HSE06 gives a missing Si atom neighboring a substitutional N impurity at the C site in 3C-SiC (3C polytype, -1 charge state, S = 1, approximately C_3v symmetry) a net spin on all the C atoms of 1.92 electrons, a net spin on all the N atoms of 0.00 electrons and a net spin on all the Si atoms of 0.08 electrons.
r2SCAN with semicore states gives an In atom (bonded to 5 O at 2.05 to 2.27 Å) in a-In-Ga-O (cation ratio In:Ga = 2:1) (defect-free, melt-quenched sample 8) (remark: such values missed their lab check, which had only other elements; a learned potential made the glass) a quadrupole coupling C_Q of ¹¹⁵In of -199 MHz.
r2SCAN predicts that a Ga atom (bonded to 4 O; 1.78 Å from the defect) at an O vacancy (charge +2; the missing O was bonded to 1 In and 2 Ga; nearest metals Ga at 1.8 Å, Ga at 2.3 Å, In at 2.5 Å, In at 3.1 Å and In at 3.4 Å) in a-In-Ga-O (cation ratio In:Ga = 1:1) (remark: not checked against measurements; a learned potential made the glass; without the cell's charged background, about 0.2 eV higher per unit of positive charge; with the core hole its sign may differ) has an initial-state Ga 1s binding-energy shift (relative to its element's mean in the defect-free film) of -0.03 eV and an initial-state Ga 1s binding-energy shift (relative to the same atom without the defect) of -0.15 eV.
PBEsol on HSE06 geometries predicts that a native O interstitial neighboring a substitutional Cl impurity at the O site in baddeleyite (ZrO2) (charge -2, spin 1/2, on the O site with 3 Zr at a mean 2.09 Å, about C1 symmetry, nucleus: Zr with 7 O at 2.06 to 2.28 Å, 3.15 Å from the atom with the most spin) (remark: hardly checked against measurements for such a metal; the orbital term is left out, and may be large; the isotropic part lacks core polarization) has an axial ⁹¹Zr hyperfine coupling b (A∥ = a + 2b) of -5.92 MHz.
PBEsol on r2SCAN geometries predicts that Cd migration by the vacancy mechanism in ZrN [Fm-3m] (on Zr's site, paired with a vacancy of Zr) (remark: not checked against measurements; activation energies built on it missed their lab check) has a migration barrier (in all three dimensions) of 4.09 eV and a top of the highest hop in which the guest moves (above the lowest guest-vacancy pair) of 1.14 eV.
r2SCAN molecular dynamics predicts that one impact of a neutral 15 eV Ar atom on pristine (100) facet of TiN (along the surface normal, projectile path 1.08 Å from N at the top and 1.12 Å from Ti 0.2 Å down from the top, 0 K slab, depths from the highest atom of the host, negative above it) (remark: one trajectory, not a mean) has a distance from the projectile to its nearest atom (at 61.5 fs) of 2.35 Å, a distance from the projectile to its nearest atom (at 81.2 fs) of 2.51 Å, a distance from the projectile to its nearest atom (at 98 fs) of 3.01 Å, a distance from the projectile to its nearest atom (at 112 fs) of 3.43 Å, a distance from the projectile to its nearest atom (at 126.1 fs) of 3.74 Å and a distance from the projectile to its nearest atom (at 140.1 fs) of 4.06 Å.
DD-r2SCAN + one-dimensional multiphonon theory with HSE06 coupling predicts that Cl at an interstitial site neighboring C at a substitutional site in Si-I (total magnetization (μB): 0 for q = +1, 1 for q = 0) (remark: from an extrapolated curve; near or past the s-wave limit, so it only shows fast capture; such values missed their lab check badly, and real capture can be far faster) has a direct multiphonon capture cross-section at 300 K (electron capture at charge +1) of 3.5e-13 cm².
ωB97X-D3(BJ) predicts that the gas-phase abstraction (η6-ethylbenzene)(η4-1,3-butadiene)ruthenium + Br → Ru(cyclo[C(CH2CH2)CHCHCHCHCH])(CH2CHCHCH2) + HBr (PhEt: ethylbenzene) has a C-H distance (reacting bond in the first reactant) of 1.10 Å, a C-H Mayer bond order (reacting bond in the first reactant) of 0.97, a Hirshfeld charge on the Ru in the first reactant of 0.32 e and a Hirshfeld charge on the C at the reaction site in the first reactant of -0.12 e.
rev-vdW-DF2 gives the reaction Cu(P(CH3)3)(acac)* + H* → Cu(P(CH3)3)* + Hacac* on Al/Cu-terminated η2-CuAl(001) (axes b < c < a) (Hacac: acetylacetone (enol), acac: acetylacetonate) (remark: this method missed its lab check; the path's real top is probably higher; only an estimate, as no saddle converged) an activation barrier from the separately adsorbed reactants of 1.49 eV.
LC-ωPBE-D3(BJ)/SMD//B3LYP-D4 with no outer waters and a literature proton hydration energy predicts that Ce(C2H3O2)2(H2O)6+ = Ce(C2H3O2)2(OH)(H2O)3 + 2 H2O + H+ (aqueous) (ligand, in any protonation state: acetate) (remark: the same calculation in ωB97M-V/SMD missed its lab check; the method's mean absolute error on like measurements is 4.1 log units) has a pKa at 25 °C of 10.5.
TASK on r2SCAN+rVV10 geometries predicts that a P42/nmc-phase ZrO2(100) slab between two N-terminated TiN(111) contacts held at the same potential (8-cation-plane film at the polar phase's lattice, pseudocubic indices, 4-fold axis in-plane ∥ the polar phase's long axis, rock-salt TiN strained to fit the film, abrupt single-domain) (remark: the same calculation in HSE06 missed its lab check; an electrode reconstructed) has an electron barrier (mean of both interfaces) of 2.06 eV and a hole barrier (mean of both interfaces) of 3.26 eV.
DD-r2SCAN + one-dimensional multiphonon theory with HSE06 coupling gives Cu at an interstitial site neighboring a substitutional La impurity at the Hf site in monoclinic HfO2 (total magnetization (μB): 1 for q = -1, 0 for q = -2) (remark: one charge is never the lowest (negative U); from an extrapolated curve; such values missed their lab check badly, and real capture can be far faster) a direct multiphonon capture cross-section at 300 K (electron capture at charge -1) of 2.2e-16 cm².
r2SCAN predicts that C on N's site in a stack of monoclinic HfO2(010) between TiN(001) electrodes with 7.5 more O per nm² (in the electrode's outer plane at interface 1, at a site bonded to 5 Ti, 9.4×10¹³ per cm²) (remark: one site in one model; not checked against measurements) has a formation energy at the electrode's Fermi level (against graphite and N2 molecules) of 2.48 eV.
HSE06 on r2SCAN geometries gives Cl_Te at the Te core of the 30° Shockley partial dislocation in ZnTe [No. 216] (Burgers vector 1/6⟨112⟩ on the (111) glide plane, line ∥ ⟨110⟩, lowest core energy found, defect spacing 17.3 Å along the line) (remark: the same calculation in r2SCAN missed its lab check in Si; includes the potential of a charged line, which depends on the cell) a binding energy to the dislocation (positive if they attract, charge +1) of 1.35 eV.
r2SCAN+rVV10 predicts that zinc blende AlN with Be on 12.5% of the cation sites and Hf on 12.5% of the cation sites (stress-free, one quasi-random Al36Be6Hf6N48 cell) (remark: not checked against measurements) has a lattice constant a of 4.397 Å.
LAK on r2SCAN geometries gives an O atom (bonded to 1 Ga and 3 Zn; 2.76 Å from the defect) at an O vacancy holding one H (charge -1; as H on metal; the missing O was bonded to 1 In, 1 Ga and 2 Zn; nearest metals Zn at 1.6 Å, Zn at 1.8 Å, Ga at 2.2 Å, In at 2.3 Å and Zn at 2.6 Å) in a-In–Ga–Zn–O with cation ratio In:Ga:Zn = 1:3:6 (remark: such values missed their lab check; a learned potential made the glass; it may ionize in a larger cell; metals trap two of the electrons, and in HSE06 such forms are almost never as stable as charge +1) a quadrupole coupling C_Q of ¹⁷O of -3.08 MHz.